Simulation summary

Q: What does TASK on r²SCAN+rVV10 geometries give for HfS2(P-3m1):Nb_Hf 2.08%, 3.1×10²⁰ cm⁻³ (bulk layered crystal, periodic array of neutral dopants, at the undoped r2SCAN+rVV10 lattice, site symmetry 2/m, no spin-orbit coupling) (remark: not checked against measurements; another form is close in energy, and other methods may prefer it)?
A: The band centre of the minority-spin Nb d states in the conduction band above the VBM is 1.98 eV, the lower edge of the minority-spin Nb d resonance in the conduction band relative to the valence band maximum is 1.81 eV, the E_top(Nb d, minority spin, in CB) − E_VBM is 2.06 eV, the occupancy of the minority-spin Nb d level in the conduction band is 0.0 % and the Nb character of the minority-spin Nb d resonance in the conduction band is 43 %.